Simulation summary

Li2TlAsCl6 (space group R-3)
functional: HSE06
theoretical Eg^dir: 3.873 eV
directional harmonic mean hole mass ⟨1/mh*⟩⁻¹: 0.759 m0

tetragonal lead magnesium bismuth hydride PbMgBiH (space group P4/nmm)
functional: SevenNet-l3i5 (machine-learned potential)
volume per atom: 24.3 Å³/atom